Task: estimate the rev-vdW-DF2 result for monoclinic ordered Sn0.125Ge0.875Se0.625Te0.375 (#6) (+3% biaxial strain in the (001) plane).
Answer: energy relative to the unstrained cell 11.58 meV/atom and mean in-plane stress, positive in tension 2.243 GPa

Task: estimate the DFT (PBEsol) result for trigonal BaAg2S2 (#164) (-3% biaxial strain in the (10-10) plane).
Answer: energy relative to the unstrained cell 14.55 meV/atom and mean in-plane stress, positive in tension -3.472 GPa

Q: What does PET-OMat-S+D3(BJ) (machine-learned potential) give for monoclinic ordered Sc0.875In0.125N (#10) (-1.5% biaxial strain in the (001) plane)?
A: The energy relative to the unstrained cell is 7.487 meV/atom and the mean in-plane stress, positive in tension is -7.162 GPa.

Q: What does MACE-MPA-0+D3(BJ) (machine-learned potential) give for TiSiO4 (Cmmm) (+2% biaxial strain in the (001) plane)?
A: The energy relative to the unstrained cell is 9.641 meV/atom and the mean in-plane stress, positive in tension is 8.154 GPa.

Task: estimate the DFT (PBE) result for monoclinic ordered Sn0.5Si0.5O2 (#9) (-0.5% uniaxial strain along [100]).
Answer: energy relative to the unstrained cell 0.056 meV/atom and uniaxial stress, positive in tension -0.143 GPa

Q: What does PET-OMAD-S (machine-learned potential) give for gamma-Zn3P2O8 (+2% uniaxial strain along [010], other dimensions held)?
A: The energy relative to the unstrained cell is 1.353 meV/atom and the uniaxial stress, positive in tension is 1.736 GPa.

Q: What does PET-OMat-S (machine-learned potential) give for orthorhombic ordered FeS0.25Te0.75 (#25) (+2% biaxial strain in the (100) plane)?
A: The energy relative to the unstrained cell is 1.005 meV/atom and the mean in-plane stress, positive in tension is 0.358 GPa.

Task: estimate the PBE+D3(BJ) result for monoclinic CrVS4 (#10) (-4.5% biaxial strain in the (001) plane, other dimensions held) (remark: doubtful).
Answer: energy relative to the unstrained cell 39.72 meV/atom

Q: What does EAM (force field) give for tetragonal Fe6CoPt (#123) (-3% uniaxial strain along [110])?
A: The energy relative to the unstrained cell is 4.180 meV/atom and the uniaxial stress, positive in tension is -3.748 GPa.

Q: What does SevenNet-0 (machine-learned potential) give for fcc Ir (Fm-3m) (+0.75% biaxial strain in the (111) plane)?
A: The energy relative to the unstrained cell is 1.838 meV/atom and the mean in-plane stress, positive in tension is 2.641 GPa.

Q: What does SevenNet-l3i5 (machine-learned potential) give for tetragonal ordered Ba0.5Sr0.5NbO3 (#123) (+1% biaxial strain in the (100) plane)?
A: The energy relative to the unstrained cell is 2.986 meV/atom and the mean in-plane stress, positive in tension is 3.342 GPa.

Q: What does CHGNet 0.3.0 (machine-learned potential) give for InAlPAs (Pmm2) (+1.8% shear strain between [100] and [010])?
A: The energy relative to the unstrained cell is 0.081 meV/atom and the shear stress is 0.058 GPa.

Task: estimate the GFN1-xTB (tight binding) result for 2H-gallium monophosphide (+2.4% uniaxial strain along [11-20], other dimensions held).
Answer: energy relative to the unstrained cell 4.822 meV/atom and uniaxial stress, positive in tension 2.793 GPa

Q: What does PET-OMat-S (machine-learned potential) give for HfSiO4 (F-43m) (-3.6% uniaxial strain along [111], other dimensions held)?
A: The energy relative to the unstrained cell is 13.68 meV/atom and the uniaxial stress, positive in tension is -5.210 GPa.

Q: What does PET-OMat-S (machine-learned potential) give for monoclinic WMo2Pt6 (#12) (-2.4% uniaxial strain along [001])?
A: The energy relative to the unstrained cell is 11.58 meV/atom and the uniaxial stress, positive in tension is -10.17 GPa.

Q: What does MACE-MPA-0 (machine-learned potential) give for tetragonal SrVSb2 (#139) (+0.5% biaxial strain in the (110) plane)?
A: The energy relative to the unstrained cell is 0.388 meV/atom and the mean in-plane stress, positive in tension is 0.441 GPa.

Task: estimate the DFT (PBEsol) result for orthorhombic Ba3ZrTi2O9 (#25) (-1.6% uniaxial strain along [010]).
Answer: energy relative to the unstrained cell 2.850 meV/atom and uniaxial stress, positive in tension -4.110 GPa

Q: What does DFT-LDA give for tetragonal Mg7La (#123) (+1% biaxial strain in the (001) plane) (remark: doubtful: it includes the strain energy of another functional's geometry)?
A: The energy relative to the unstrained cell is 2.755 meV/atom.

Q: What does DFT (PBEsol) give for tetragonal ordered In0.5Ga0.25Al0.25Sb (#115) (+2.4% biaxial strain in the (001) plane, other dimensions held) (remark: doubtful)?
A: The energy relative to the unstrained cell is 10.65 meV/atom.

Q: What does DFT (PBEsol) give for tetragonal ordered W0.5Mo0.5O3 (#85) (-2% uniaxial strain along [100])?
A: The energy relative to the unstrained cell is 2.766 meV/atom and the uniaxial stress, positive in tension is -3.055 GPa.

Q: What does PET-MAD-S 1.6+D3(BJ) (machine-learned potential) give for tetragonal Sr3Hf2SnO9 (#123) (+5.4% shear strain between [110] and [001])?
A: The energy relative to the unstrained cell is 10.77 meV/atom and the shear stress is 4.673 GPa.

Q: What does DFT (PBEsol) give for matlockite (PbFCl) (-1% biaxial strain in the (100) plane)?
A: The energy relative to the unstrained cell is 0.947 meV/atom and the mean in-plane stress, positive in tension is -0.796 GPa.

Task: estimate the BLYP result for TiZn2 Laves phase (+3% biaxial strain in the (0001) plane, other dimensions held).
Answer: energy relative to the unstrained cell 20.35 meV/atom and mean in-plane stress, positive in tension 6.961 GPa

Task: estimate the rigid-ion Morse (force field) result for monoclinic ordered Zr0.5Ti0.5O2 (#8) (-0.8% uniaxial strain along [010]).
Answer: energy relative to the unstrained cell 0.747 meV/atom and uniaxial stress, positive in tension -2.117 GPa